Computed values

* lithium niobite (LiNbO2), point defect Pt_Nb, 1 in 8: r2SCAN+D3(BJ)-ATM substitution energy 6.8 eV
* (11-20)-oriented Al4IrNi2Rh surface (R-3m, No. 166), 10.4 Å film: vdW-DF2 electron work function 5.0 eV
* CaMo6S8 (R-3): DFT (r2SCAN) unit cell dimension a 9.246 angstrom, c 11.37 angstrom [experiment: a = 9.19, c = 11.29 Å (rhombohedral, hexagonal axes)]
* In4GaTe3Se2 (Cm), neutral Te vacancy (site 2 of 3), 30-atom cell, from the pure elements: mBEEF (remark: doubtful: it includes the strain energy of another functional's geometry) formation enthalpy 0.8 eV
* C7Hf6Ti (R-3m, No. 166), point defect C_i×, 42-atom cell: DFT (r2SCAN) DOS near EF (about ±0.4 eV) 0.154 states/eV per atom
* MoP3TaW (R3, No. 146): GAM DOS near EF (about ±0.4 eV) 0.416 states/eV per atom
* F6HgLiRb (P312, No. 149), point defect Hg_i×, 27-atom cell, from the pure elements: hybrid DFT (HSE06) (remark: doubtful: it includes the strain energy of another functional's geometry) formation enthalpy -6.2 eV
* GeScSe (P4/nmm, No. 129), point defect Se_i×, 24-atom cell: DFT (r2SCAN) largest atomic shift in the host crystal 1.012 angstrom
* TaIrCoAl (P4mm), neutral Co-on-Ta antisite, 32-atom cell, from the pure elements: DFT (PBEsol) formation enthalpy 0.6 eV
* Ti6CrMn5 (Cmmm): DFT (PBEsol) V/N 13 Å^3/atom
* Al5Ru8Ti3 (I4mm, No. 107), point defect Zn_Al (site 1 of 5), 1 in 10: r2SCAN+D3(BJ) DOS near EF (about ±0.4 eV) 0.661 states/eV per atom
* Sc6Sb2P (P-62m), In substituting for Sb, 25% In: hybrid DFT (HSE06) DOS near EF (about ±0.4 eV) 0.701 states/eV per atom